NaBiHf2O6 (Imm2), +1% uniaxial strain along [001] / vdW-DF3-opt1 / energy relative to the unstrained cell 0.691 meV/atom / uniaxial stress, positive in tension 1.853 GPa
ordered BaAl1.5Ga0.5Se4 (Pm) / r²SCAN / volume 29.3 Å³ per atom
lead(II) titanate (Pnma), on the lattice of CaTiO3 / PET-MAD-S 1.6 (machine-learned potential) / highest zone-centre vibration of the computed cell 896.1 cm⁻¹
Cd3Zn3SeTe5 (P3m1), +2% uniaxial strain along [0001] / HSE / computed smallest direct gap 1.088 eV / energy relative to the unstrained cell 2.727 meV/atom / uniaxial stress, positive in tension 1.414 GPa
Ba3S2Se (P-3m1) / MS-B86bl / computed smallest direct gap 2.702 eV
LaCuO2 (P63/mmc), +0.5% biaxial strain in the (0001) plane / PBE0 / computed band gap 4.63 eV
α′-Ag3In (Pm-3m), +3.6% shear strain between [110] and [001] / PET-MAD-S 1.6 (machine-learned potential) (remark: without LO-TO splitting) / highest zone-center phonon frequency 149 cm⁻¹
Mg5TiAl2 (C222) / DFT-LDA (remark: doubtful) / volume 19.2 Å³ per atom
RuNi3 (I4/mmm) / HSE / formation energy 0.29 eV per atom
NbPt2 (Immm) / HSE / density of states within about 0.2 eV of the Fermi level 0.411 states/eV per atom / mean Fermi velocity 7.992 10⁵ m/s
VRh2Ga (Fm-3m) / r²SCAN / density 9.848 g/cm³ / mean distance to the nearest neighbour 2.615 Å / lattice constant a 6.039 Å / mean distance from the Rh site to its 8 nearest neighbours 2.615 Å
Ta2NbV3 (R-3m) / PET-OMAD-S (machine-learned potential) / shear modulus (Hill average) 43.39 GPa / Young's modulus (Hill average) 120.4 GPa / highest zone-centre vibration of the computed cell 368.0 cm⁻¹ / energy of mixing from TaV2 and TaNb2 in the Fd-3m structure 28.61 meV/atom / Poisson's ratio (Hill average) 0.388 / longitudinal speed of sound in a polycrystal 4.659 km/s
ordered Zr0.5Ti0.5MoN (Pm) / PET-OMat-S (machine-learned potential) / volume 13.0 Å³ per atom
BaCdO2 (P3121), on the lattice of BaZnO2 / HSE / computed band gap 3.35 eV
KHClI (Pm), at 2 GPa / r²SCAN / lowest optical phonon at the zone centre (negative if imaginary) 49.89 cm⁻¹ / mean electronic relative permittivity 3.065 / long-wavelength refractive index (mean over directions) 1.751
ordered Mg0.5Hg0.5S (I-42d) / r²SCAN / hole mass (harmonic mean over directions) 0.571 m_e
BaSr2Te3 (P-3m1) / r²SCAN / volume 39.8 Å³ per atom
Rh5Sn3 (Cmmm) / AM05 / density of states within about 0.2 eV of the Fermi level 0.561 states/eV per atom
AgInSTe (I212121) / N12 / formation energy -0.26 eV per atom
BaSr2In4O9 (R32) / MGGAC (remark: doubtful) / hole mass (harmonic mean over directions) 1.915 m_e
ordered In0.2Al0.8P0.6As0.4 (Imm2), -1.2% biaxial strain in the (001) plane / GFN1-xTB (tight binding) / lowest optical phonon at the zone centre (negative if imaginary) 52.31 cm⁻¹
VWCr2 (Fm-3m) / r²SCAN / lattice constant a 5.915 Å / density 10.87 g/cm³ / mean distance to the nearest neighbour 2.561 Å
CuZrSe2 (P-3m1) / optB88-vdW / volume 19.5 Å³ per atom
Al3BN2P2 (Cm), on the lattice of Al3BN2As2 / HSE03 / computed smallest direct gap 1.066 eV